Simulation summary

The point defect Va_Hf (q = 0) in Zr2Hf2CN3 (R-3m, #166) (32-atom supercell, referenced to the pure elements) was studied in DFT-r2SCAN (remark: doubtful), where its formation enthalpy equals 2.34 eV. Within PET-OMat-S (machine-learned potential), a neutral Co vacancy in TaCo2Ni (P4/mmm) (32-atom cell, from the pure elements) is found to have a formation enthalpy of 1.75 eV.